Computed values

Calculations on cubic lithium bismuthide with DFT (PBE) yield a bulk modulus K of 29 GPa.
Calculations on rock salt indium monoselenide with SevenNet-l3i5 (machine-learned potential) yield a bulk modulus K of 47 GPa. Experimentally, InSe (Fm-3m) has a bulk modulus of 51.2 GPa (rock-salt, high-pressure phase, extrapolated to zero pressure, powder XRD).